Computed values

At the r2SCAN level, Pt on Si's site next to interstitial F in diamond cubic Si (space group Fd-3m) (charge 0, C1 but nearly Cs symmetry, local vibrational mode: the only one, mainly a stretch of Si-F) shows a kinetic energy distribution (KED) fraction for the F atom in the defect of 0.63, a kinetic energy fraction of the mode localized on a Si neighbor at 1.72 Å from the defect F of 0.32 and an angular deviation from ⟨111⟩ of the motion of the fluorine atom in the defect of 2 °.

According to r2SCAN, a pair made of the O self-interstitial and interstitial H (O(i)–H(i)) in HfO2 (hafnia) (space group Pca2_1, orthorhombic) (charge +1, at a 3-fold site of O, C1 symmetry, local vibrational mode: the 4th highest of 4, a bend or wag of H across its bond to O) (remark: the structure may be metastable in r2SCAN; may lie within the host's longitudinal optical band) has a kinetic energy distribution (KED) fraction for the H atom in the defect of 0.81 and a mode kinetic energy fraction on O at 0.97 Å from the defect's H of 0.03.